Compound  System  Theory  Remark  Result
(0001) face of beta-Si$_{3}$N$_{4}$ carrying 6.0 NH$_{2}$ and 6.0 NH groups per square nanometer  etch step (*N)2(*NH)TiF + H2O(g) → (*N)2TiF(OH)···*NH2 (H2O adding across the Ti-N back bond (to *NH); Ti in place of the reacting Si atom), 1.50 nm² supercell  transition-state theory on rev-vdW-DF2//r²SCAN+rVV10  r2SCAN+rVV10 missed its lab check on barriers  common logarithm of the rate in s⁻¹ per empty site for crossing the barrier from the gas at 1 Torr and 25 °C -1.6; common logarithm of the rate in s⁻¹ per empty site for crossing the barrier from the gas at 1 Torr and 250 °C -0.2; common logarithm of the rate in s⁻¹ per empty site for crossing the barrier from the gas at 1 Torr and 600 °C 0.6; log10 of the rate constant in s⁻¹ for reaction from the adsorbed state at 25 °C 0.6; log10 of the rate constant in s⁻¹ for reaction from the adsorbed state at 250 °C 5.2; log10 of the rate constant in s⁻¹ for reaction from the adsorbed state at 600 °C 7.6
non-crystalline In–Ga–Zn oxide with [In]:[Ga]:[Zn] = 3:1:1  hydroxyl's O at an O vacancy holding two H (charge +2)  LAK ΔSCF on r²SCAN geometries  a learned potential made the glass; without the cell's charged background, about 0.2 eV higher per unit of positive charge  mean O 1s core-level binding-energy shift over 4 sites (relative to the O mean in the defect-free film) 1.58 eV; lowest of 4 site-resolved oxygen 1s binding-energy shifts, with the oxygen mean in the defect-free film taken as zero 0.67 eV; E$_{b}$(O 1s, highest of 4 sites) − E$_{b}$(O 1s, defect-free film mean) 2.15 eV
pyrrolidine adsorbed on α-cristobalite SiO2(101) with 4.9 single silanols per nm²  adsorbed as the whole molecule, 0.61 per square nanometre  ωB97M-V//r²SCAN+rVV10  the same calculation in r2SCAN+rVV10 missed its lab check  adsorption energy (negative if bound) -0.92 eV
amorphous oxide of In and Zn in the atomic ratio 1:3  Zn atom (bonded to 5 O at 1.92 to 2.33 Å), sample 3, generated by quenching, no defect introduced  LAK on r²SCAN geometries  such values missed their lab check; a learned potential made the glass  QCC C_Q for Zn-67 19.6 MHz